Crystal & Space group & Case & Functional & Remark & Result \\
\hline
orthorhombic PtRh2Zr5 & Fmmm, No. 69 & - & DFT (PBEsol) & - & electronic density of states near the Fermi level (within about 0.4 eV) 1.168 states/eV per atom \\
hexagonal Al3Ni2Sc & P6_3/mmc, No. 194 & neutral aluminum on the nickel site, 48-site supercell, all Δμ = 0 relative to the elemental phases & r2SCAN meta-GGA & - & E_form 1.2 eV \\
monoclinic MoWZrS6 & Cm, No. 8 & sheet, number of layers: 2 & rVV10 & - & ionization potential (IP) 6.1 eV \\
Y3Au5 & P-62m & (10-10) surface, 6.3 Å film & r2SCAN+SOC & doubtful: it includes the strain energy of another functional's geometry & surface energy 1.3 J m-2 \\
tetragonal AlCuPt2 & P4/mmm, No. 123 & neutral aluminum on the platinum site, 32-site supercell, all Δμ = 0 relative to the elemental phases & r2SCAN meta-GGA & - & E_form 0.7 eV \\
orthorhombic CoPuC2 (010) & Amm2, No. 38 & slab thickness = 9.0 Å & DFT (PBEsol) & doubtful & computed energy gap 0.0 eV \\
tetragonal Sn2PdMg2 (101) & I4_1/amd, No. 141 & slab thickness = 9.1 Å & DFT (PBEsol) & - & work function 3.8 eV \\
A-type Ho2O3 & - & - & r2SCAN meta-GGA & not the ground state & magnetic moment 1.6 μ_B/atom \\